* BaGd$_{2}$PtO$_{5}$ [P4/mbm]: DFT (r2SCAN) density 9.31 g cm⁻³, energy relative to the most stable decomposition products -16 meV atom⁻¹, cohesive energy (E$_{coh}$) 6.23 eV atom⁻¹
* Li4Sn3O8 [C2/m]: DFT (r2SCAN) density 5.17 g cm⁻³, energy relative to the most stable decomposition products 86 meV atom⁻¹, cohesive energy (E$_{coh}$) 4.52 eV atom⁻¹
* LaAc$_{3}$Fe$_{4}$O$_{12}$ [Pm]: r2SCAN+U density 8.15 g cm⁻³, energy relative to the most stable decomposition products 3 meV atom⁻¹
* NaFe$_{2}$O$_{3}$ [Cm]: r2SCAN+U density 4.82 g cm⁻³, energy relative to the most stable decomposition products 52 meV atom⁻¹, DOS(E$_{F}$) 0.37 per eV per atom
* Sr$_{2}$LaBiO$_{6}$ [P2$_{1}$]: DFT (PBE) density 6.33 g cm⁻³, energy relative to the most stable decomposition products 14 meV atom⁻¹, cohesive energy (E$_{coh}$) 5.23 eV atom⁻¹
* Na3VCl6 [P-31c]: DFT (PBE) density 2.17 g cm⁻³, energy relative to the most stable decomposition products 4 meV atom⁻¹, cohesive energy (E$_{coh}$) 3.34 eV atom⁻¹
* Y3Cu4Ge4 [Immm]: DFT (r2SCAN) density 7.00 g cm⁻³, energy relative to the most stable decomposition products -21 meV atom⁻¹, cohesive energy (E$_{coh}$) 4.64 eV atom⁻¹, DOS(E$_{F}$) 0.19 per eV per atom
* Ni$_{6}$Ge$_{2}$B [P$\bar{6}$2m]: DFT (r2SCAN) density 8.81 g cm⁻³, energy relative to the most stable decomposition products -5 meV atom⁻¹, cohesive energy (E$_{coh}$) 4.93 eV atom⁻¹, DOS(E$_{F}$) 0.48 per eV per atom
* silver chromate [I$\bar{4}$2d]: r2SCAN+U density 5.53 g cm⁻³, energy relative to the most stable decomposition products 14 meV atom⁻¹ [measured: Ag2CrO4 (Pnma): density = 5.62 g/cm³ (298 K)]
* Na$_{6}$BiH$_{2}$Cl [Pmn2$_{1}$]: r2SCAN+rVV10 density 3.11 g cm⁻³, energy relative to the most stable decomposition products 52 meV atom⁻¹, cohesive energy (E$_{coh}$) 2.23 eV atom⁻¹
* ZrRu$_{2}$P$_{2}$ [I4/mmm]: DFT (PBE) density 7.96 g cm⁻³, energy relative to the most stable decomposition products 64 meV atom⁻¹, cohesive energy (E$_{coh}$) 6.20 eV atom⁻¹, DOS(E$_{F}$) 0.36 per eV per atom
* CoFeO$_{2}$ [I4$_{1}$/amd]: r2SCAN+U density 6.08 g cm⁻³, energy relative to the most stable decomposition products 83 meV atom⁻¹
* LuScN$_{2}$ [P4/mmm]: r2SCAN+rVV10 density 8.39 g cm⁻³, cohesive energy (E$_{coh}$) 6.77 eV atom⁻¹
* NpPd$_{2}$Te [Fm$\bar{3}$m]: r2SCAN+rVV10 density 11.73 g cm⁻³, energy relative to the most stable decomposition products 220 meV atom⁻¹, cohesive energy (E$_{coh}$) 4.69 eV atom⁻¹, DOS(E$_{F}$) 0.44 per eV per atom
* Li$_{7}$PaO$_{6}$ [R3], spin-paired calculation: DFT (r2SCAN) density 4.31 g cm⁻³, cohesive energy (E$_{coh}$) 4.95 eV atom⁻¹
* tetragonal PdO [P42/mmc]: DFT (r2SCAN) density 8.13 g cm⁻³, energy relative to the most stable decomposition products -128 meV atom⁻¹, cohesive energy (E$_{coh}$) 4.06 eV atom⁻¹ [measured: density = 8.3 g/cm³ (tetragonal, 298 K), cohesive energy = 741 kJ/mol (heats of formation)]
* GdYCu$_{2}$Te$_{4}$ [Cccm]: DFT (r2SCAN) density 6.25 g cm⁻³, energy relative to the most stable decomposition products 72 meV atom⁻¹, cohesive energy (E$_{coh}$) 4.13 eV atom⁻¹
* ReSiO$_{4}$ [I4$_{1}$md]: DFT (r2SCAN) density 8.05 g cm⁻³, cohesive energy (E$_{coh}$) 6.00 eV atom⁻¹
* tetragonal Cs2PdI6 [I4/mmm]: r2SCAN+rVV10 density 5.16 g cm⁻³, energy relative to the most stable decomposition products 17 meV atom⁻¹, cohesive energy (E$_{coh}$) 2.54 eV atom⁻¹
* Y$_{2}$MgH$_{8}$ [I4/mmm]: r2SCAN+rVV10 density 3.68 g cm⁻³, energy relative to the most stable decomposition products 65 meV atom⁻¹, cohesive energy (E$_{coh}$) 3.20 eV atom⁻¹
* Ba$_{2}$Zn$_{2}$TiN$_{4}$ [P4$_{2}$/mcm]: r2SCAN+rVV10 density 5.97 g cm⁻³, cohesive energy (E$_{coh}$) 4.38 eV atom⁻¹
* Na$_{2}$MgBeN$_{2}$ [Cmc2$_{1}$]: DFT (PBE) density 2.07 g cm⁻³, energy relative to the most stable decomposition products 201 meV atom⁻¹, cohesive energy (E$_{coh}$) 3.33 eV atom⁻¹
* Pa$_{2}$U [P6$_{3}$/mmc]: DFT (PBE) density 16.66 g cm⁻³, energy relative to the most stable decomposition products 178 meV atom⁻¹, cohesive energy (E$_{coh}$) 6.54 eV atom⁻¹, DOS(E$_{F}$) 2.88 per eV per atom
* cobalt dioxide [P$\bar{6}$2c]: r2SCAN+U density 3.29 g cm⁻³, energy relative to the most stable decomposition products 414 meV atom⁻¹